Within r2SCAN ΔSCF, B on Ga's site next to Ca on Ga's site in wurtzite GaN (P63mc) (charge -1, atom: Ca with 5 N at 2.22 to 2.89 Å, part of the defect) (remark: such values missed their lab check, which had only other elements) is found to have a Ca 2p BE shift referenced to the calcium-on-gallium defect with charge -1 of 0.40 eV, an initial-state Ca 2p binding-energy shift with respect to the Ca_Ga defect with charge -1 of 0.40 eV and a Ca 2p XPS shift due to final-state effects (referenced to calcium substituting for gallium in the -1 charge state) of 0.00 eV.
inward diffusion of S at the Nb(110) surface (1.6 S atoms/nm², from its most stable site on the surface to that up to 2.15 Å deep) was studied in rev-vdW-DF2 + harmonic transition-state theory (remark: not checked against measurements), where its log10 k (k in s⁻¹) at 200 °C equals -16.8, its log10 k (k in s⁻¹) at 300 °C equals -11.7 and its log10 k (k in s⁻¹) at 400 °C equals -8.1.
One Ne atom in TiSi₂O₆ glass was studied in r2SCAN on r2SCAN+rVV10 geometries (remark: not checked against measurements; a learned potential made the glass; in some cells counted from a lower form of the glass), where its solution energy E_sol at the lowest-energy site (gas-phase reference, negative = bound, median over 5 simulation cells) equals -0.07 eV.
Within HSE06 ΔSCF on r2SCAN+rVV10 geometries, an In atom (bonded to 6 O, and to O of the surface) of intact adsorbed In(acac)3 on surface-hydroxylated (0001) α-Al₂O₃ (areal density of bridging OH = 15.3 nm⁻²) (surface concentration Γ = 0.73 nm⁻²) (remark: its lab check passed, but had no case like this; its calibration, in a metal, may not carry over) is found to have a BE(In 3d5/2) relative to E_vac of the surface prior to adsorption (single-line experimental calibration) of 449.59 eV.
Within ωB97M-V/SMD//B3LYP-D4 with no outer waters, the aqueous conversion of [TiO(C3H3O4)(H2O)3]⁺ (distorted octahedral, singlet, ligand bound by 2 carboxyl O, protonated at carboxyl O) to [Ti(C3H2O4)(OH)(H2O)3]⁺ (octahedral, singlet, ligand bound by 2 carboxyl O) (balanced by liquid water; ligand, in any protonation state: malonate) (remark: not checked against measurements) is found to have a standard Gibbs free energy change at 25 °C of 8.9 kJ/mol.
An O atom (bonded to 2 In and 2 Zn; 2.65 Å from the defect) at interstitial H (charge -1; as H on metal; nearest metals Zn at 1.7 Å, Zn at 1.8 Å, Zn at 2.4 Å, Zn at 3.0 Å and Zn at 3.3 Å) in amorphous In-Zn-O with In:Zn = 1:3 was studied in r2SCAN (remark: such values missed their lab check; a learned potential made the glass; it may ionize in a larger cell; usually not the lowest form at this charge), where its ¹⁷O C_Q equals -2.56 MHz and its electric field gradient asymmetry parameter equals 0.86.
The band of the symmetric Ru-Al stretch of Al bonded to C, O and three Ru (mixed with the skeletal bend at Al bonded to C, O and three Ru; motion of the slab's own bonds; one mode per cell) at the reacting site after the step AlMe2(OiPr) → AlMe(OiPr)* + Me* on bare Ru(0001) (1.0 nm² cell) was studied in r2SCAN+rVV10 (remark: the product may have lower forms), where its average length of the stretching bonds equals 2.575 Å, its axial component of the bond's Cartesian interatomic force constant equals 3.1 eV/Å² and its contribution of the assigned motion to the band equals 27 %.
Within r2SCAN+rVV10 on r2SCAN geometries, one additional In atom in an amorphous SiOₓ network with x = 1.75 (Fermi level in the centre of the gap) (remark: not checked against measurements; the glass is a bond-switching model) is found to have a most stable charge state of 1 e.
AlH(CH₃)₂(ads) → Al(CH₃)₂(ads) + H(ads) on Al₃Ta(110) (Al termination, Cl precoverage 8.6 nm⁻²) (1.4 nm² of surface per periodic cell) was studied in rev-vdW-DF2 (remark: this method missed its lab check on clean surfaces' barriers; the layer has a lower arrangement that the search missed; the surface itself rearranges; counts from the reactant's rearranged layer; may include a further rebuilding of the surface; the barrier may be too low, as DFT didn't follow the whole path; it binds differently on the clean surface), where its change in apparent activation energy relative to the clean surface, both measured from the gas phase equals 0.16 eV.
The reaction O-Nb(OEt)4* + H2O → O-Nb(OH)(OEt)3* + EtOH (co-reactant's ligand exchange; following O-H* + Nb(OEt)5 → O-Nb(OEt)4* + EtOH; the grafted Nb is bonded to one O and one OH of the surface) on SiO₂(101) (α-cristobalite, 4.9 single silanols/nm²) (calculated in a cell of 1.63 square nanometers) was studied in r2SCAN+rVV10, where its pre-reaction HOMO level of the slab relative to E_vac equals -6.60 eV, its vacuum-referenced LUMO level of the slab prior to the reaction equals -2.37 eV and its out-of-plane dipole moment change per cell from the starting surface to the transition state (outward positive) equals 0.08 e Å.
Within r2SCAN, Sc on B's site in cubic BAs (F-43m) is found to have a Bader charge of the Sc atom in charge state +2 of 1.54 e, a Bader charge of the Sc atom in charge state +1 of 1.51 e and a Bader charge of the Sc atom in charge state 0 of 1.47 e.
diffusion of the interstitial N along the (101) twin boundary in MnP-type NiSi was studied in r2SCAN (remark: not checked against measurements; some host atoms leave their sites in the lowest form), where its energy of the defect at the boundary minus that of the same defect in bulk NiSi equals -1.63 eV.
the reaction Al(CH3)2Cl* → Al(CH3)Cl* + CH3* on Al-terminated γ-TiAl(110) precovered with 3.7 CH3CH(CH3)O per nm² (1.37 nm² of surface per periodic cell) was studied in RPBE//rev-vdW-DF2 (remark: the layer rearranges into a higher form than its reference, and a lower one may exist; the search may have missed a lower arrangement of the layer; any barrier to entering the layer is left out; no saddle, as the path falls straight to the products), where its highest energy on the proposed pathway, relative to the vapour-phase reactant equals 1.71 eV.
Within PBEsol on HSE06 geometries, substitutional beryllium on the silicon site in 3C-silicon carbide (3C polytype, charge -1, spin 1/2, about C3v symmetry, nucleus: C with 3 Si at 1.86 Å, with the most spin) is found to have an A_iso(¹³C) of 52.3 MHz, an anisotropic ¹³C HFC A_aniso (A∥ = A_iso + 2A_aniso) of 40.9 MHz and an atomic spin population (Voronoi partitioning) of 0.450 electrons.
F-43m GaP with [Ge_P] = 1.5×10²¹ cm⁻³ (6.25% of P sites) (periodic charge-neutral doping, pristine r2SCAN lattice constants, SOC not included) was studied in r2SCAN (remark: the same calculation in HSE06 missed its lab check), where its calculated E_g(doped) − E_g(undoped), taken between host-like band edges equals -0.221 eV.
a-In₂O₃:F_i was studied in DD-PBE0 (remark: a learned potential made the glass; not checked against measurements; a lower hop is often missed; one hop doesn't show how mobile it is), where its spread (standard deviation) across sites of the lowest one-hop diffusion barrier of F, charge -1 equals 0.38 eV.